Formula	Case	Theory	Density of states within about 0.4 eV of the Fermi level [states/eV per atom]
orthorhombic PdSi	Li replacing Pd, substitution level 1/16	HSE06	0.226